With transition-state theory on ωB97M-V//r2SCAN+rVV10 with a CCSD(T) cluster correction, we obtain for the reaction Si-H* + SiMe3Cl → Si-SiMe3* + HCl (ligand exchange on a hydrogen-ended surface) on Si(100) (2×1) surface with two H per dimer, one on each dimer atom (1.18 nm² cell) (remark: not checked against measurements) a log10 of the rate constant in s⁻¹ from the adsorbed state at 300 °C of -5.6 and a log10 of the rate constant in s⁻¹ from the adsorbed state at 400 °C of -3.0.

With transition-state theory on ωB97M-V//r2SCAN+rVV10 with a CCSD(T) cluster correction, we obtain for the reaction Si-H* + GaMe3 → Si-GaMe2* + CH4 (ligand exchange on a hydrogen-ended surface) on (2×1)-reconstructed Si₀.₅Ge₀.₅(100) surface with each dimer atom capped by a single hydrogen atom (1.22 nm² cell) (remark: not checked against measurements; one random arrangement of the alloy) a log10 of the rate constant in s⁻¹ from the adsorbed state at 300 °C of 0.7 and a log10 of the rate constant in s⁻¹ from the adsorbed state at 400 °C of 2.4.

With transition-state theory on HSE06-D3(BJ)//r2SCAN+rVV10, we obtain for the etch step (*O)SiF3 + *Si-F → *O-*Si + SiF4(g) (SiF4 leaving, with a neighbour's F; once the site has reacted with 2 HF) on α-cristobalite SiO₂(101) with an F coverage of 4.9 nm⁻² (1.63 nm² cell) (remark: r2SCAN+rVV10 missed its lab check on barriers; a lower path may exist) a log10[k(25 °C)/s⁻¹] for crossing the barrier of -39.0, a log10[k(250 °C)/s⁻¹] for crossing the barrier of -17.1 and a log10[k(600 °C)/s⁻¹] for crossing the barrier of -5.5.